DFT results

In6AlP2As5 [R3m], silicon dopant on an arsenic site (site 5 of 5), doped with 20% silicon
functional: HSE06
theoretical energy of the lowest unoccupied state relative to the highest occupied state: 0.000 eV

V4SO7 [Imm2], near configuration
functional: HSE06
mean density of states in a window of roughly ±0.4 eV centred on EF: 0.107 states/eV per atom
spin polarisation near the Fermi level: 98.38 %
total magnetic moment per cell: 6 μB
highest spin moment of any atom: 1.503 μB

K5AuP2 [R-3m], (11-20) surface, thickness t = 8.3 Å
functional: r2SCAN
remark: doubtful: it includes the strain energy of another functional's geometry
E_surf: 0.45 J/m²

Rb2TeBr4I2 [I4/m]
functional: r2SCAN
formation enthalpy: -1.22 eV atom⁻¹

Sn4Ge6S2Te7Se [Pm]
functional: MACE-MPA-0 (machine-learned potential)
excess enthalpy over a mechanical mixture of R3m Sn2Ge3SSe4 and R3m Sn2Ge3STe4: 5.788 meV/atom

dicobalt germanide (Co2Ge) [P4/nmm], (001) surface, thickness t = 17.5 Å
functional: r2SCAN
E_surf: 1.15 J/m²

Ca7Sn2GeN2 [Cmmm]
functional: HSE03
mean density of states in a window of roughly ±0.4 eV centred on EF: 0.141 states/eV per atom

Mo3Si4 [I4/mmm], neutral molybdenum-on-silicon antisite defect (10-fold site), Mo-rich limit, 35-atom supercell
functional: PET-OMat-S (machine-learned potential)
defect formation enthalpy ΔHf: 1.64 eV

Ba4SrZn5 [P4/mmm], (110) surface, thickness t = 11.2 Å
functional: r2SCAN
mean density of states in a window of roughly ±0.2 eV centred on EF: 0.932 states/eV per atom

B2 ruthenium aluminide
functional: r2SCAN+SOC
mean density of states in a window of roughly ±0.4 eV centred on EF: 0.721 states/eV per atom

IrCoSi [P4/nmm]
functional: r2SCAN
remark: doubtful: a missing or small moment may come from starting with too little spin, or none
mean density of states in a window of roughly ±0.4 eV centred on EF: 1.002 states/eV per atom

CdHg2SeO6 [P-1], (100) surface, 11.9 Å film
functional: HSEsol
theoretical smallest valence-to-conduction band gap at the same k-point: 2.893 eV

In6GaBi [P4/mmm], lead dopant on an indium site (next to 4 Ga and 8 In), substitution level 1/24
functional: r2SCAN+SOC
mean density of states in a window of roughly ±0.4 eV centred on EF: 0.459 states/eV per atom

Ca2Pd3 [Cmce]
functional: r2SCAN
formation enthalpy: -0.69 eV atom⁻¹

BaCa4Zn [P4/mmm], neutral boron interstitial, 24-atom cell, μi = μi(pure element)
functional: PBEsol
defect formation enthalpy ΔHf: 0.93 eV

NbCuAl [I4mm], neutral hydrogen interstitial, periodic cell with 27 atoms
functional: r2SCAN
mean density of states in a window of roughly ±0.4 eV centred on EF: 0.363 states/eV per atom